{"compound": "elementary step CH3CH2C(C)(O)CHCHC* + * → CH3CH2C(O)CHCHC* + C* on Rh(211)", "method": "harmonic transition-state theory on r2SCAN+rVV10//rev-vdW-DF2", "remark": "the same calculation in rev-vdW-DF2 missed its lab check on barriers; the slab's lower magnetic state isn't used", "log10 of the forward rate coefficient in s⁻¹ at 200 °C": 4.5, "log10 of the forward rate coefficient in s⁻¹ at 300 °C": 6.0, "log10 of the forward rate coefficient in s⁻¹ at 400 °C": 7.1, "300 °C reverse rate constant per site at unit coverages, log10(k/s⁻¹)": -0.1}
{"compound": "the reaction MoO2(NH2)Cl2* → MoO2(HCl)(NH)Cl* on Mo/N-terminated β-Mo2N(001)", "method": "harmonic transition-state theory on RPBE//rev-vdW-DF2", "log10 of the forward rate coefficient in s⁻¹ at 200 °C": -0.6, "log10 of the forward rate coefficient in s⁻¹ at 300 °C": 1.8, "log10 of the forward rate coefficient in s⁻¹ at 400 °C": 3.5, "lg(k_rev/s⁻¹) at 300 °C": 11.6}
{"compound": "reaction Ti(cyclo[CCHCHCHCH])Cl3* → TiCl3* + cyclo[CCHCHCHCH]* on Si-terminated C54-TiSi2(111)", "method": "harmonic transition-state theory on r2SCAN+rVV10//rev-vdW-DF2", "remark": "the same calculation in rev-vdW-DF2 missed its lab check on barriers", "log10 of the forward rate coefficient in s⁻¹ at 200 °C": -0.3, "log10 of the forward rate coefficient in s⁻¹ at 300 °C": 2.0, "log10 of the forward rate coefficient in s⁻¹ at 400 °C": 3.7}
{"compound": "BO* → B* + O* on Al-terminated Al3Ta(110)", "method": "harmonic transition-state theory on r2SCAN+rVV10//rev-vdW-DF2", "remark": "the same calculation in rev-vdW-DF2 missed its lab check on barriers", "log10 of the forward rate coefficient in s⁻¹ at 200 °C": -4.2, "log10 of the forward rate coefficient in s⁻¹ at 300 °C": -1.3, "log10 of the forward rate coefficient in s⁻¹ at 400 °C": 0.7, "300 °C reverse rate constant per site at unit coverages, log10(k/s⁻¹)": 5.9}